Task: estimate the r2SCAN result for a free-standing (010) slab, 3 nm thick, of nickel monosilicide [Pnma, No. 62] (18 atomic layers thick, top surface covered by an ordered hydrogen overlayer at 3.5 atoms nm⁻²).
Answer: relaxed interlayer spacing d_1,2 (layers numbered from the top) 1.529 Å, relaxed interlayer spacing d_2,3 (layers numbered from the top) 1.658 Å and relaxed interlayer spacing d_3,4 (layers numbered from the top) 1.669 Å

Q: What does r2SCAN give for a free-standing 1.21 nm thick (010) film of PdSi [Pnma] (7 atomic layers)?
A: The relaxed interlayer spacing d_1,2 (layers numbered from the top) is 1.568 Å, the relaxed interlayer spacing d_2,3 (layers numbered from the top) is 1.729 Å and the relaxed interlayer spacing d_3,4 (layers numbered from the top) is 1.708 Å.

Task: estimate the r2SCAN result for a free-standing (001) slab, 1.88 nm thick, of iridium monosilicide [Pnma, No. 62] (24 atomic layers, Si termination top and bottom, bulk-truncated d12(Si–Ir) = 0.89 Å).
Answer: relaxed interlayer spacing d_1,2 (layers numbered from the top) 0.787 Å, relaxed interlayer spacing d_2,3 (layers numbered from the top) 0.441 Å and relaxed interlayer spacing d_3,4 (layers numbered from the top) 0.948 Å

Q: What does r2SCAN give for a free-standing 1.86 nm thick (101) film of Ru2Al3 [I4/mmm] (31 atomic layers, both faces Al-terminated and cut 0.58 Å above the next Al layer)?
A: The relaxed interlayer spacing d_1,2 (layers numbered from the top) is 0.337 Å, the relaxed interlayer spacing d_2,3 (layers numbered from the top) is 0.559 Å and the relaxed interlayer spacing d_3,4 (layers numbered from the top) is 0.535 Å.

Q: What does r2SCAN give for a free-standing (111) slab, 0.49 nm thick, of ScAl [Pm-3m, No. 221] (5 atomic layers, symmetric Al termination) (remark: partly reconstructed from the ideal cut; magnetic here, unlike the bulk, perhaps spuriously)?
A: The relaxed interlayer spacing d_1,2 (layers numbered from the top, negative as they have exchanged places) is -0.446 Å, the relaxed interlayer spacing d_2,3 (layers numbered from the top) is 1.601 Å and the relaxed interlayer spacing d_3,4 (layers numbered from the top) is 1.601 Å.

Q: What does r2SCAN give for a free-standing (001) slab, 1.09 nm thick, of hafnium disilicide [Cmcm, No. 63] (6-layer slab)?
A: The relaxed interlayer spacing d_1,2 (layers numbered from the top) is 1.764 Å, the relaxed interlayer spacing d_2,3 (layers numbered from the top) is 1.870 Å and the relaxed interlayer spacing d_3,4 (layers numbered from the top) is 1.813 Å.

Task: estimate the r2SCAN result for a free-standing (001) slab, 1.17 nm thick, of tantalum arsenide [I4_1md, No. 109] (8-atomic-layer slab, asymmetric termination, ordered N adsorption on the Ta-terminated top side at a coverage of 8.4 × 10¹⁴ atoms/cm²).
Answer: relaxed interlayer spacing d_1,2 (layers numbered from the top) 1.237 Å, relaxed interlayer spacing d_2,3 (layers numbered from the top) 1.902 Å and relaxed interlayer spacing d_3,4 (layers numbered from the top) 0.987 Å